Simulation summary

[r²SCAN on r²SCAN+rVV10 geometries] Si0.5Ge0.5(100)-(2×1):H with one H per dimer atom, O atom (in C4H12HfO4; bonded to C and Hf; O-C 1.40 Å, O-Hf 1.92 Å; one of 2 alike) of reacted Hf(OMe)4 (inserted into a surface Ge-Si bond), areal coverage of 0.82 per square nanometer (remark: one random arrangement of the alloy; other products may be lower): Bader atomic charge q(O) in the electronic ground state = -1.22 e, Bader charge of O with the core hole (hole charge included) = -0.70 e, Bader electron gain ΔN of the adsorbate in response to core ionization (overestimates the transferred charge) = 0.23, initial-state O 1s CLS range over like atoms (max − min) = 0.05 eV
[r2SCAN meta-GGA] amorphous In-Ga-Zn-O (In:Ga:Zn = 4:2:3), Ga atom (with a share of the trapped electrons; neighbours O at 1.85, 1.85 and 1.87 Å; nearest metal In at 2.57 Å; 2.69 Å from the defect) at interstitial H (charge -1; as a hydroxyl; nearest metals Zn at 2.4 Å, Zn at 2.6 Å, Ga at 2.7 Å, In at 2.8 Å and In at 2.8 Å) (remark: a learned potential made the glass; metals trap two of the electrons, and in HSE06 such forms are almost never as stable as charge +1): s-electron gain inside the atomic sphere vs. the same atom with no defect = 0.08